| Crystal | Symmetry | Case | Method | Remark | Net moment [μB/atom] |
|---|---|---|---|---|---|
| Ti₇Fe₄Co₂ | #12 | pressure: 3 GPa | r²SCAN | doubtful | 0.47 |
| MnPd₃Co₃Pt | #99 | using the MnFe₃Co₃Pt cell parameters | r²SCAN | - | 1.33 |